Computed values

WCl5 adsorbed on a full inhibitor layer of (dimethylamino)trimethylsilane (bound by SiMe3(NMe2) + H* → SiC3H9* + C2H7N; 2.7 per nm²) on non-crystalline Al₂O₃ with 7.2 surface OH groups per square nanometer (1.11 nm² cell, gas at 10 Pa) was studied in transition-state theory on HSE06-D3(BJ)//r²SCAN+rVV10 (remark: not checked against measurements; one patch of a glass that a learned potential made; the slab has a lower form; with estimated vibrations), where its log10(equilibrium coverage) of the molecularly adsorbed species at 400 °C, as a fraction of sites and with reactions neglected equals -7.2. Within transition-state theory on rev-vdW-DF2//r²SCAN+rVV10, dichlorobis(cyclopentadienyl)hafnium adsorbed on a full inhibitor layer of aniline (bound by aniline + OH* → C6H6N* + H2O; 4.2 per nm²) on non-crystalline HfO₂ with 6.7 surface OH groups per square nanometer (1.19 nm² cell, gas at 10 Pa) (remark: not checked against measurements; one patch of a glass that a learned potential made; with estimated vibrations) is found to have a log10(equilibrium coverage) of the molecularly adsorbed species at 250 °C, as a fraction of sites and with reactions neglected of -8.6. Within transition-state theory on r²SCAN+rVV10, bis(tert-butylimido)bis(dimethylamido)molybdenum adsorbed on a full inhibitor layer of acetic acid (bound by AcOH → C2H3O* + O* + ½ H2; 3.9 per nm²), less one molecule per cell, on bare Mo(110) slab (1.54 nm² cell, gas at 10 Pa) (remark: not checked against measurements; with estimated vibrations) is found to have a log10(equilibrium coverage) of the molecularly adsorbed species at 250 °C, as a fraction of sites and with reactions neglected of -4.3. Within transition-state theory on ωB97M-V//r²SCAN+rVV10, tetrakis(dimethylamido)hafnium adsorbed on a full inhibitor layer of butyltrihydroxysilane (bound by Si(nBu)(OH)3 + NH2* → SiC4H11O3* + NH3; 3.4 per nm²), less one molecule per cell, on amorphous Si3N4 with 4.3 NH2 and 4.3 NH per nm² (1.16 nm² cell, gas at 10 Pa) (remark: not checked against measurements; one patch of a glass that a learned potential made; the reference layer relaxed to a lower form; the slab has a lower form; with estimated vibrations) is found to have a log10(equilibrium coverage) of the molecularly adsorbed species at 250 °C, as a fraction of sites and with reactions neglected of -3.0. MoCl5 adsorbed on a full inhibitor layer of acetylacetone (enol) (bound by Hacac → C5H7O2* + ½ H2; 2.7 per nm²) on bare W(110) slab (1.48 nm² cell, gas at 10 Pa) was studied in transition-state theory on optB88-vdW//r²SCAN+rVV10 (remark: not checked against measurements; the inhibitors move aside, over an unknown barrier; with estimated vibrations), where its log10(equilibrium coverage) of the molecularly adsorbed species at 400 °C, as a fraction of sites and with reactions neglected equals -7.1. Within transition-state theory on optB88-vdW//r²SCAN+rVV10, bis(ethylcyclopentadienyl)ruthenium adsorbed on (0001) face of ruthenium with atomic oxygen adsorbed in one of every four hcp hollows (2×2 periodicity) (1.01 nm² cell, gas at 10 Pa) (remark: not checked against measurements; crowded by its periodic images) is found to have a log10(equilibrium coverage) of the molecularly adsorbed species at 250 °C, as a fraction of sites and with reactions neglected of -0.9. Within transition-state theory on rev-vdW-DF2//r²SCAN+rVV10, tricarbonyl(2,3-dimethylbutadiene)ruthenium adsorbed on methyl-functionalized amorphous SiO₂ (model of SiOCH) with 2.8 Si-CH₃/nm² and 1.4 OH/nm² (1.45 nm² cell, gas at 10 Pa) (remark: not checked against measurements; one patch of a glass that a learned potential made; the slab may have a lower form) is found to have a log10(equilibrium coverage) of the molecularly adsorbed species at 250 °C, as a fraction of sites and with reactions neglected of -9.9. Within transition-state theory on optB88-vdW//r²SCAN+rVV10, MoO2Cl2 adsorbed on a full inhibitor layer of aniline (bound by aniline → C6H6N* + ½ H2; 4.5 per nm²), less one molecule per cell, on bare TiN(100) (1.78 nm² cell, gas at 10 Pa) (remark: not checked against measurements; with estimated vibrations) is found to have a log10(equilibrium coverage) of the molecularly adsorbed species at 400 °C, as a fraction of sites and with reactions neglected of 0.0. Tricarbonyl(trimethylenemethane)ruthenium adsorbed on a full inhibitor layer of diethyl sulfide (bound by Et2S → C4H9S* + ½ H2; 2.7 per nm²) on bare Cu(111) slab (1.48 nm² cell, gas at 10 Pa) was studied in transition-state theory on rev-vdW-DF2//r²SCAN+rVV10 (remark: not checked against measurements; with estimated vibrations), where its log10(equilibrium coverage) of the molecularly adsorbed species at 250 °C, as a fraction of sites and with reactions neglected equals -11.4.